Computed values

- C17H15N2O3P in P-1: r2SCAN+rVV10 CBM effective mass 9.70 mₑ
- Na3Cr(BO3)(PO4) in P21/m: r2SCAN+U CBM effective mass 4.00 mₑ
- Na3Yb2B3O9 in Amm2: r2SCAN CBM effective mass 33.00 mₑ
- TmTbGeCl2 in P3m1: r2SCAN+rVV10 CBM effective mass 0.29 mₑ
- CdCu2SiTe2Se2 in Fmm2: r2SCAN+rVV10 CBM effective mass 0.15 mₑ
- PbPrO2Cl in P21/m: r2SCAN CBM effective mass 1.10 mₑ
- HfCu2Ba2Se5 in C2/m: r2SCAN+rVV10 CBM effective mass 0.44 mₑ
- PuZn2HgO6 in P1: r2SCAN CBM effective mass 7.40 mₑ
- VGaZnO4 in C2/m: r2SCAN+U CBM effective mass 3.80 mₑ
- C7H13CoN6 in P21/m: r2SCAN+rVV10 CBM effective mass 7.50 mₑ
- BaAuSe2O6 in C2/c: r2SCAN CBM effective mass 4.60 mₑ
- CsAgPSe3 in P21/c: r2SCAN+rVV10 CBM effective mass 0.55 mₑ
- SnInBr3 in R-3: r2SCAN+rVV10 CBM effective mass 0.89 mₑ
- C18H12O14Y2 in P-1: r2SCAN+rVV10 CBM effective mass 3.70 mₑ
- Cs2TlMo3F12 in C2/m: r2SCAN+U CBM effective mass 1.30 mₑ
- Lu3Ni5O12 in Ia-3d: r2SCAN+U CBM effective mass 7.20 mₑ